Computed values

[PBEsol] Mo4 S1 Se7, isolated sheet (remark: doubtful): electron affinity = 3.77 eV
[LAK] Ge1 S1 Se1 Sn1, isolated sheet (remark: doubtful): electron affinity = 3.33 eV
[SCAN] O4 Sn1 Sr3, isolated sheet (remark: doubtful): electron affinity = 2.34 eV
[r²SCAN] Ga3 S1 Se1 Te1, isolated sheet: electron affinity = 3.70 eV
[LDA+SOC] W2Se3Te, sheet, +2% biaxial strain in its plane (remark: doubtful): electron affinity = 4.38 eV
[TPSS] Mo1 S4 W1, isolated sheet, uniaxially strained in-plane by +3%, normal to a shortest lattice vector, remaining dimensions unchanged: electron affinity = 4.24 eV
[r²SCAN] Mo1 Te2, isolated sheet: electron affinity = 3.93 eV
[PBE] MoSSe, sheet (remark: doubtful): electron affinity = 4.45 eV
[LDA+U] Au1 Br2 Cu1 O4, isolated sheet: electron affinity = 6.14 eV
[r²SCAN] As2Se3, sheet, +1.6% uniaxial strain along a shortest lattice vector (remark: doubtful: it relaxed to a cell whose proportions differ from the given one's by over 8%): electron affinity = 3.58 eV
[PBE] Ga1 In1 S2, isolated sheet: electron affinity = 4.48 eV
[r²SCAN] Hf1 Se2, isolated sheet: electron affinity = 4.94 eV
[PBE] Mo2 Se1 Te3, isolated sheet, uniaxial Δa/a_0 = +0.5%, with a the shortest lattice vector (remark: doubtful): electron affinity = 3.98 eV
[PBEsol] GeBi2Te4, sheet: electron affinity = 4.25 eV
[PBE] Se2 Sn1, isolated sheet, biaxial strain ε_∥ = +2.4%: electron affinity = 5.38 eV
[PBE] Ge1 Se2 Sn1, isolated sheet (remark: doubtful): electron affinity = 3.71 eV